{"compound": "KBe₄As₃", "space_group": "P4/mmm", "method": "MACE-MPA-0+D3(BJ) (machine-learned potential)", "elastic constant C44 [GPa]": 33.78, "Poisson's ratio (Hill average)": 0.271, "longitudinal speed of sound in a polycrystal [km/s]": 5.485, "transverse speed of sound in a polycrystal [km/s]": 3.075, "elastic Debye temperature [K]": 400.4}
{"compound": "ordered Cd₀.₂Hg₀.₈Se", "space_group": "I4̄", "method": "MACE-MPA-0 (machine-learned potential)", "shear modulus (Hill average) [GPa]": 13.05, "Young's modulus (Hill average) [GPa]": 35.25, "elastic constant C11 [GPa]": 53.12, "elastic constant C12 [GPa]": 29.91, "elastic constant C13 [GPa]": 34.79, "elastic constant C33 [GPa]": 48.38}
{"compound": "PtN₂O₂", "space_group": "R3̄m", "system": "at 2 GPa", "method": "rev-vdW-DF2", "computed band gap [eV]": 1.6}
{"compound": "W3N", "space_group": "P6322", "method": "PET-OMat-S (machine-learned potential)", "volume [Å³/atom]": 13}
{"compound": "wurtzite ZnO", "space_group": "P63mc", "system": "-3% biaxial strain in the (10-10) plane, other dimensions held", "method": "DD-PBE0", "computed band gap [eV]": 3.1, "measured": "unstrained ZnO (P63mc): band gap 3.2 eV (bulk)"}
{"compound": "TlRbHgTe", "space_group": "F4̄3m", "method": "WC", "remark": "without LO-TO splitting", "top optical phonon [cm-1]": 97}
{"compound": "Sn5S2Te3", "space_group": "Cm", "method": "r2SCAN", "energy of formation [eV/atom]": -0.3}
{"compound": "Mg2Zn3S4Te", "space_group": "R3m", "system": "-1.5% biaxial strain in the (0001) plane", "method": "SevenNet-0 (machine-learned potential)", "lowest optical phonon at the zone centre (negative if imaginary) [cm⁻¹]": 27.89}
{"compound": "K₂CaZnF₆", "space_group": "Fm3̄m", "method": "PBEsol", "computed smallest direct gap [eV]": 5.621}
{"compound": "BaPd₂Sn₂", "space_group": "C2/m", "system": "+2.4% uniaxial strain along [100]", "method": "MVS", "density of states within about 0.2 eV of the Fermi level [states/eV per atom]": 0.526}
{"compound": "Ba3Au2Cu2As4", "space_group": "P-3m1", "method": "PBEsol", "energy of formation [eV/atom]": -0.7}
{"compound": "La2Al2O2Se3S", "space_group": "Pmc21", "method": "HSE06", "volume [Å³/atom]": 19}